Simulation summary

As substituting for Si at the Σ5 (001) twist grain boundary in diamond-cubic Si, substituting for Si 1.2 Å from the boundary plane, charge 0, one solute atom per 1.48 nm²; r2SCAN (remark: not checked against measurements; a carrier is delocalized, so it depends on the cell's size); dopant or impurity segregation energy, bulk Si substitutional site as zero (negative if trapped) -0.28 eV